{"formula": "CrCdO6I", "sg": "P312, trigonal", "xc": "HSE06", "calculated bandgap [eV]": 2.50}
{"formula": "CaNi2AlAs", "sg": "I-4m2", "xc": "HSE06", "calculated bandgap [eV]": 0.00}
{"formula": "LiAuAl2Se4", "sg": "I-42m, tetragonal", "xc": "HSE06", "calculated bandgap [eV]": 2.21}
{"formula": "C3HClO3", "sg": "P21/c, monoclinic", "xc": "DD-r2SCANH", "calculated bandgap [eV]": 8.11}